compound; symmetry; system; method; VBM depth below vacuum [eV]
FeCrO3; R-3; (0001) surface, ending in Fe over 3 O, from the bulk band edges; HSE06 hybrid DFT; 5.65
trigonal La2O2(CN2); P-3m1; (01-11) surface plane, outermost layer O, subsurface N, from the bulk band edges; HSE06 hybrid DFT; 5.93
pseudobrookite Ga2TiO5(100) surface; -; outermost layer Ga2TiO5, subsurface Ga2TiO5, from the bulk band edges; HSE06 hybrid DFT; 7.67
benitoite-type BaSnSi3O9(11-20) surface; -; outermost layer half a layer of Si2O4, subsurface O, from the bulk band edges; r2SCAN meta-GGA; 8.03